Calculated properties

When substitutional As on the Ge site (As_Ge) in ordered Ge₀.₁₂₅Si₀.₈₇₅ (space group R3, No. 146) (on 1 of 4 sublattice sites) is calculated with DFT-PBEsol, the substitution energy is 0.1 eV.

We ran DFT-r2SCAN on substitutional N on the O site (N_O) (site 1 of 9) in YLa₅O₉ (space group Cm, No. 8) (on 1 of 18 sublattice sites) (remark: doubtful: it includes the strain energy of another functional's geometry) and found that its substitution energy is 5.6 eV.